Simulation summary

formula; symmetry; case; method; result
ThSi2-type YSi2; I41/amd; -; r2SCAN+SOC; N(E) within ~0.4 eV of EF 0.425 states/eV per atom
Nb6IrSn; Pm-3, #200; substitutional Ga on the Sn site, 1-in-4 replacement; DFT (r2SCAN); N(E) within ~0.4 eV of EF 0.964 states/eV per atom
Sr8RhAu2; C2/m, #12; substitutional Pt on the Au site, 1-in-6 replacement; DFT (PBEsol); N(E) within ~0.4 eV of EF 0.656 states/eV per atom
CoSn2; I4/mcm; Cr substituting for Co, 1 in 8; DFT (PBEsol); "N(E) within ~0.4 eV of EF 0.597 states/eV per atom; spin polarisation in the vicinity of the Fermi level -1.99 %; net spin magnetization integrated over the cell 2.171 Bohr magnetons; max. atomic spin moment ms 2.219 Bohr magnetons"
Mg14CuBi; P-6m2, #187; substitutional Al on the Mg site (next to 12 Mg), 7.14% Al-doped; DFT (PBEsol); N(E) within ~0.4 eV of EF 0.402 states/eV per atom
YB6; Pm-3m, #221; substitutional Au on the Y site, 1-in-4 replacement; WC; N(E) within ~0.4 eV of EF 0.123 states/eV per atom
Ni6BSi2; P31m, #157; neutral Ni monovacancy (12-fold site), 27-atom supercell; DFT (r2SCAN); N(E) within ~0.4 eV of EF 0.453 states/eV per atom
Hf3MnN; Cmcm, #63; -; DFT (r2SCAN); "N(E) within ~0.4 eV of EF 0.799 states/eV per atom; arithmetic mean of the Voigt and Reuss shear moduli 74.78 GPa; Young's modulus (Voigt–Reuss–Hill average) 197.7 GPa; polycrystalline Poisson's ratio ν (Hill average) 0.322; isotropic aggregate VP 4.689 km s⁻¹; transverse acoustic velocity vT in polycrystalline form 2.405 km s⁻¹"
Rh3Ga4; R-3m, #166; neutral Ga monovacancy (11-fold site), 28-atom supercell; DFT (PBEsol); N(E) within ~0.4 eV of EF 0.451 states/eV per atom
Ir3Al4; R-3m, #166; neutral Al monovacancy (13-fold site), 28-atom supercell; DFT (r2SCAN); N(E) within ~0.4 eV of EF 0.402 states/eV per atom
Pt16Au2Ag9; Cm, #8; middle dopant pair; HISS; N(E) within ~0.4 eV of EF 0.475 states/eV per atom
Ta6Co12AsP11; P31m, #157; -; r2SCAN+rVV10; N(E) within ~0.4 eV of EF 0.543 states/eV per atom
Y8GaP3Se4; R-3m, #166; substitutional Te on the Se site (site 2 of 2), 1-in-8 replacement; DFT (r2SCAN); N(E) within ~0.4 eV of EF 0.276 states/eV per atom
Sc7P3; P63mc, #186; substitutional Nb on the Sc site (site 1 of 3), 1-in-28 replacement; hybrid DFT (HSE06); N(E) within ~0.4 eV of EF 0.532 states/eV per atom
Ni2ZnAl2; P-3m1, #164; neutral Ni monovacancy, 30-atom supercell; DFT (LDA); N(E) within ~0.4 eV of EF 0.420 states/eV per atom
TaNb7N5; Amm2, #38; neutral N monovacancy (next to 6 Nb), 26-atom supercell; DFT (PBEsol); N(E) within ~0.4 eV of EF 0.611 states/eV per atom
Ti5Rh3; Im-3m; -; DFT (r2SCAN); N(E) within ~0.4 eV of EF 1.041 states/eV per atom
Au4Ga3; Fmm2; -; N12; N(E) within ~0.4 eV of EF 0.377 states/eV per atom
Nb3Sb; Pm-3n, #223; neutral Sb monovacancy, 32-atom supercell; DFT (PBEsol); N(E) within ~0.4 eV of EF 0.963 states/eV per atom
Au5InGe; P4/mmm; neutral B interstitial, 28-atom cell; DFT (PBEsol); N(E) within ~0.4 eV of EF 0.320 states/eV per atom
Pt7NiSi8; Pm, #6; substitutional Ga on the Pt site (site 7 of 7), 1-in-14 replacement; DFT (r2SCAN); N(E) within ~0.4 eV of EF 0.290 states/eV per atom
Ti2Nb2CN3; P4/mmm, #123; neutral Nb on the Ti site (next to 6 N), 32-atom supercell; mBEEF; N(E) within ~0.4 eV of EF 0.431 states/eV per atom
CoNi2Cu3Al6; Cmmm, #65; neutral Al monovacancy (14-fold site), 24-atom supercell; DFT (r2SCAN); "N(E) within ~0.4 eV of EF 0.345 states/eV per atom; spin polarisation in the vicinity of the Fermi level -7.47 %; net spin magnetization integrated over the cell 1.795 Bohr magnetons; max. atomic spin moment ms 0.965 Bohr magnetons"
Ca5Si2Bi; Fmmm, #69; neutral Si monovacancy, 32-atom supercell; DFT (LDA); N(E) within ~0.4 eV of EF 0.461 states/eV per atom
La2Ni4GaSi3; P-4m2, #115; -; TM; N(E) within ~0.4 eV of EF 0.711 states/eV per atom
Sc3Ni4P4; C2/m, #12; neutral P monovacancy (6-fold site), 33-atom supercell; hybrid DFT (HSE06); N(E) within ~0.4 eV of EF 0.271 states/eV per atom
TaWS4; Pmmn, #59; -; MS1; N(E) within ~0.4 eV of EF 0.411 states/eV per atom
U4Re7Si6; Im-3m, #229; -; DFT (r2SCAN); N(E) within ~0.4 eV of EF 0.790 states/eV per atom
GdCuCd; P31m, #157; substitutional Pt on the Cu site (6-fold site), 1-in-9 replacement; DFT (PBEsol); "N(E) within ~0.4 eV of EF 1.000 states/eV per atom; spin polarisation in the vicinity of the Fermi level -20.08 %; net spin magnetization integrated over the cell 65.54 Bohr magnetons; max. atomic spin moment ms 7.047 Bohr magnetons"
LaCo2BP; I4mm; neutral B-on-P antisite, 25-atom cell; DFT (PBEsol); N(E) within ~0.4 eV of EF 0.609 states/eV per atom
Zr3Co2In3; P31m, #157; -; HSEsol; N(E) within ~0.4 eV of EF 0.370 states/eV per atom
Sc3GeTe2; C2/c, #15; substitutional Si on the Ge site, 1-in-6 replacement; DFT (r2SCAN); N(E) within ~0.4 eV of EF 0.392 states/eV per atom